Computed values

formula	theory	remark	Ed for hopping along the lower side of the step edge [eV]	downhill hopping barrier across the step, from the upper edge [eV]	step-descent barrier by exchange, from the upper step edge [eV]
individual Mg adatom at the Zn(0001) B-step with triangular microfacets	RPBE	the same calculation in r2SCAN+rVV10 missed its lab check on barriers	0.173	0.048	0.028